Computed values

Compound  Space group  Functional  Result
Ba3Pd3Al  Cmcm  r²SCAN  mean atoms-in-molecules (AIM) charge on Ba 1.11 e; mean atoms-in-molecules (AIM) charge on Pd -1.39 e; mean atoms-in-molecules (AIM) charge on Al 0.83 e
TaMn4Pt15  P4/mmm  r²SCAN  mean atoms-in-molecules (AIM) charge on Ta 1.88 e; mean atoms-in-molecules (AIM) charge on Mn 1.12 e; mean atoms-in-molecules (AIM) charge on Pt -0.42 e
IrO4Pd  #109  r²SCAN  mean atoms-in-molecules (AIM) charge on Pd 1.49 e; mean atoms-in-molecules (AIM) charge on Ir 1.99 e; mean atoms-in-molecules (AIM) charge on O -0.87 e
Nb3Co8Al  P3m1  r²SCAN  mean atoms-in-molecules (AIM) charge on Nb 0.94 e; mean atoms-in-molecules (AIM) charge on Co -0.49 e; mean atoms-in-molecules (AIM) charge on Al 1.12 e
AgSbTe  #12  r2SCAN+rVV10  mean atoms-in-molecules (AIM) charge on Ag 0.00 e; mean atoms-in-molecules (AIM) charge on Sb 0.27 e; mean atoms-in-molecules (AIM) charge on Te -0.26 e
CaMgSr  #129  r²SCAN  mean atoms-in-molecules (AIM) charge on Sr 1.18 e; mean atoms-in-molecules (AIM) charge on Ca 1.00 e; mean atoms-in-molecules (AIM) charge on Mg -2.18 e
CeI8Na2Sn  #10  r2SCAN+rVV10  mean atoms-in-molecules (AIM) charge on Na 0.86 e; mean atoms-in-molecules (AIM) charge on Ce 1.87 e; mean atoms-in-molecules (AIM) charge on Sn 1.09 e; mean atoms-in-molecules (AIM) charge on I -0.59 e
OSeTe  #11  r2SCAN+rVV10  mean atoms-in-molecules (AIM) charge on Te 1.67 e; mean atoms-in-molecules (AIM) charge on Se -0.52 e; mean atoms-in-molecules (AIM) charge on O -1.15 e
YScAg2  Fm-3m  r²SCAN  mean atoms-in-molecules (AIM) charge on Y 1.63 e; mean atoms-in-molecules (AIM) charge on Sc 1.49 e; mean atoms-in-molecules (AIM) charge on Ag -1.56 e
GaLa2Mg  #123  r²SCAN  mean atoms-in-molecules (AIM) charge on La 0.91 e; mean atoms-in-molecules (AIM) charge on Mg -0.27 e; mean atoms-in-molecules (AIM) charge on Ga -1.55 e
F10Na4Sn3  #15  r²SCAN  mean atoms-in-molecules (AIM) charge on Na 0.91 e; mean atoms-in-molecules (AIM) charge on Sn 1.52 e; mean atoms-in-molecules (AIM) charge on F -0.82 e
NiO3Yb  #14  r2SCAN+U  mean atoms-in-molecules (AIM) charge on Yb 2.18 e; mean atoms-in-molecules (AIM) charge on Ni 1.43 e; mean atoms-in-molecules (AIM) charge on O -1.20 e